First-principles data

Within r2SCAN+rVV10, PdH2S4O14 (No. 14) is found to have an elastic constant C11 of 63.1 GPa, an elastic constant C12 of 18.1 GPa, an elastic constant C13 of 14.0 GPa, an elastic constant C22 of 56.3 GPa, an elastic constant C23 of 15.8 GPa and an elastic constant C33 of 27.8 GPa.